Computed values

1. gaseous AlCl2(OPh), name: dichloro(phenoxo)aluminium: binary-encounter-Bethe (BEB) theory on G0W0 levels//ωB97X-D3(BJ) (remark: not checked against measurements) total electron-impact ionization cross section at 10 eV 0.303 Å², total electron-impact ionization cross section at 12 eV 0.994 Å², total electron-impact ionization cross section at 15 eV 3.52 Å², total electron-impact ionization cross section at 20 eV 8.95 Å², total electron-impact ionization cross section at 30 eV 16.7 Å², total electron-impact ionization cross section at 50 eV 23.0 Å²
2. gaseous SnMe3(CH2Ph), name: (benzyl)trimethyltin: binary-encounter-Bethe (BEB) theory on G0W0 levels//ωB97X-D3(BJ) (remark: not checked against measurements) total electron-impact ionization cross section at 10 eV 0.573 Å², total electron-impact ionization cross section at 12 eV 2.13 Å², total electron-impact ionization cross section at 15 eV 5.63 Å², total electron-impact ionization cross section at 20 eV 12.9 Å², total electron-impact ionization cross section at 30 eV 23.0 Å², total electron-impact ionization cross section at 50 eV 30.4 Å²
3. gaseous SiMe3(NEtMe), name: (ethylmethylamino)trimethylsilane: binary-encounter-Bethe (BEB) theory on G0W0 levels//ωB97X-D3(BJ) (remark: not checked against measurements) total electron-impact ionization cross section at 10 eV 0.307 Å², total electron-impact ionization cross section at 12 eV 0.934 Å², total electron-impact ionization cross section at 15 eV 3.24 Å², total electron-impact ionization cross section at 20 eV 9.02 Å², total electron-impact ionization cross section at 30 eV 17.2 Å², total electron-impact ionization cross section at 50 eV 23.6 Å²
4. gaseous Mg(OH)(Me-amd), name: (N,N'-dimethylacetamidinato)(hydroxo)magnesium: binary-encounter-Bethe (BEB) theory on G0W0 levels//ωB97X-D3(BJ) (remark: not checked against measurements) total electron-impact ionization cross section at 10 eV 0.345 Å², total electron-impact ionization cross section at 12 eV 1.27 Å², total electron-impact ionization cross section at 15 eV 3.24 Å², total electron-impact ionization cross section at 20 eV 7.63 Å², total electron-impact ionization cross section at 30 eV 13.9 Å², total electron-impact ionization cross section at 50 eV 19.2 Å²
5. gaseous Nb(SH)5, name: pentakis(sulfanyl)niobium: binary-encounter-Bethe (BEB) theory on G0W0 levels//ωB97X-D3(BJ) (remark: not checked against measurements) total electron-impact ionization cross section at 10 eV 0.215 Å², total electron-impact ionization cross section at 12 eV 2.28 Å², total electron-impact ionization cross section at 15 eV 6.67 Å², total electron-impact ionization cross section at 20 eV 13.5 Å², total electron-impact ionization cross section at 30 eV 21.6 Å², total electron-impact ionization cross section at 50 eV 26.7 Å²
6. gaseous MnI(CO)4, name: tetracarbonyliodomanganese: binary-encounter-Bethe (BEB) theory on G0W0 levels//ωB97X-D3(BJ) (remark: not checked against measurements) total electron-impact ionization cross section at 10 eV 0.443 Å², total electron-impact ionization cross section at 12 eV 1.69 Å², total electron-impact ionization cross section at 15 eV 3.42 Å², total electron-impact ionization cross section at 20 eV 6.88 Å², total electron-impact ionization cross section at 30 eV 13.0 Å², total electron-impact ionization cross section at 50 eV 18.5 Å²
7. gaseous Pt(O2CH), name: (formato)platinum: binary-encounter-Bethe (BEB) theory on Hartree-Fock orbitals with an ωB97M-V threshold (remark: not checked against measurements; its ionization threshold is unsure) total electron-impact ionization cross section at 10 eV 0.0737 Å², total electron-impact ionization cross section at 12 eV 0.487 Å²
8. gaseous W(CO)5, name: pentacarbonyltungsten: binary-encounter-Bethe (BEB) theory on G0W0 levels//ωB97X-D3(BJ) (remark: not checked against measurements) total electron-impact ionization cross section at 10 eV 0.959 Å², total electron-impact ionization cross section at 12 eV 1.98 Å², total electron-impact ionization cross section at 15 eV 3.33 Å², total electron-impact ionization cross section at 20 eV 7.20 Å², total electron-impact ionization cross section at 30 eV 13.6 Å², total electron-impact ionization cross section at 50 eV 19.3 Å²
9. gaseous LuH3, name: lutetium trihydride: binary-encounter-Bethe (BEB) theory on G0W0 levels//ωB97X-D3(BJ) (remark: not checked against measurements) total electron-impact ionization cross section at 10 eV 0.0630 Å², total electron-impact ionization cross section at 12 eV 0.775 Å², total electron-impact ionization cross section at 15 eV 1.99 Å², total electron-impact ionization cross section at 20 eV 3.53 Å², total electron-impact ionization cross section at 30 eV 5.23 Å², total electron-impact ionization cross section at 50 eV 6.32 Å²
10. gaseous RuOBr2, name: dibromooxoruthenium: binary-encounter-Bethe (BEB) theory on G0W0 levels//ωB97X-D3(BJ) (remark: not checked against measurements; a ground state's spin is unsure) total electron-impact ionization cross section at 10 eV 0.0513 Å², total electron-impact ionization cross section at 12 eV 0.761 Å², total electron-impact ionization cross section at 15 eV 3.01 Å², total electron-impact ionization cross section at 20 eV 6.53 Å², total electron-impact ionization cross section at 30 eV 11.0 Å², total electron-impact ionization cross section at 50 eV 14.3 Å²
11. gaseous RuH2(CO)2, name: dicarbonyldihydridoruthenium: binary-encounter-Bethe (BEB) theory on Hartree-Fock orbitals with an ωB97M-V threshold (remark: not checked against measurements) total electron-impact ionization cross section at 10 eV 0.331 Å², total electron-impact ionization cross section at 12 eV 0.924 Å², total electron-impact ionization cross section at 15 eV 2.28 Å², total electron-impact ionization cross section at 20 eV 4.49 Å²
12. gaseous PCl2(SH), name: dichloro(sulfanyl)phosphine: binary-encounter-Bethe (BEB) theory on G0W0 levels//ωB97X-D3(BJ) (remark: not checked against measurements) total electron-impact ionization cross section at 10 eV 0.00783 Å², total electron-impact ionization cross section at 12 eV 0.576 Å², total electron-impact ionization cross section at 15 eV 2.46 Å², total electron-impact ionization cross section at 20 eV 6.07 Å², total electron-impact ionization cross section at 30 eV 10.7 Å², total electron-impact ionization cross section at 50 eV 14.1 Å²